{"formula": "CaIr3Ge7", "sg": "R-3c", "xc": "r²SCAN", "formation enthalpy [eV/atom]": -0.42}
{"formula": "Mg(NH3)2Cl2", "sg": "Imma", "xc": "r²SCAN+rVV10", "formation enthalpy [eV/atom]": -0.97, "experiment": "Mg(NH3)2Cl2 (Cmmm): formation enthalpy = -895.3 kJ/mol (single crystal)"}
{"formula": "Pt9ZnGa2", "sg": "No. 123", "xc": "r²SCAN", "formation enthalpy [eV/atom]": -0.42}
{"formula": "Sr6Y3Cu8FeO22", "sg": "No. 10", "xc": "r²SCAN+U", "formation enthalpy [eV/atom]": -2.19}
{"formula": "Y5Pd2Al", "sg": "No. 140", "xc": "r²SCAN", "formation enthalpy [eV/atom]": -0.58}
{"formula": "Ca2Pd5Au2In", "sg": "No. 127", "xc": "r²SCAN", "formation enthalpy [eV/atom]": -0.61}
{"formula": "K3CoF6", "sg": "No. 12", "xc": "r²SCAN+U", "formation enthalpy [eV/atom]": -2.74}
{"formula": "CaRh2SiP", "sg": "No. 107", "xc": "r²SCAN", "formation enthalpy [eV/atom]": -1.09}
{"formula": "In2AlF5", "sg": "No. 63", "xc": "r²SCAN+rVV10", "formation enthalpy [eV/atom]": -2.81}
{"formula": "Sc3HfZr2", "sg": "No. 59", "xc": "r²SCAN", "formation enthalpy [eV/atom]": 0.07}
{"formula": "K2AgH3", "sg": "No. 64", "xc": "r²SCAN", "formation enthalpy [eV/atom]": -0.21}
{"formula": "MnH2Se2", "sg": "No. 12", "xc": "r²SCAN+rVV10", "formation enthalpy [eV/atom]": -0.39}
{"formula": "Rb3TlAs2", "sg": "Ibam", "xc": "r²SCAN+rVV10", "formation enthalpy [eV/atom]": -0.45}
{"formula": "Ag2HgSnBr6", "sg": "No. 146", "xc": "r²SCAN+rVV10", "formation enthalpy [eV/atom]": -0.55}
{"formula": "RbAg2CuTe2", "sg": "No. 12", "xc": "r²SCAN+rVV10", "formation enthalpy [eV/atom]": -0.42}
{"formula": "La2GeAs", "sg": "No. 63", "xc": "r²SCAN+rVV10", "formation enthalpy [eV/atom]": -1.38}
{"formula": "Y2Sc3S4", "sg": "P-3m1", "xc": "r²SCAN", "formation enthalpy [eV/atom]": -1.92}
{"formula": "RbRa2IrO6", "sg": "P21/c", "xc": "r²SCAN", "formation enthalpy [eV/atom]": -1.80}
{"formula": "InVTe3", "sg": "No. 11", "xc": "r²SCAN+rVV10", "formation enthalpy [eV/atom]": -0.45}
{"formula": "C10H11Cl2NO2", "sg": "No. 7", "xc": "r²SCAN+rVV10", "formation enthalpy [eV/atom]": -0.15}
{"formula": "Ca2RhZn", "sg": "No. 38", "xc": "r²SCAN", "formation enthalpy [eV/atom]": -0.40}
{"formula": "BaSr3Pd", "sg": "No. 221", "xc": "r²SCAN", "formation enthalpy [eV/atom]": -0.27}
{"formula": "Cs2GeO2", "sg": "No. 2", "xc": "r²SCAN+rVV10", "formation enthalpy [eV/atom]": -1.60}
{"formula": "NaHfO(PO4)", "sg": "No. 15", "xc": "r²SCAN", "formation enthalpy [eV/atom]": -2.96}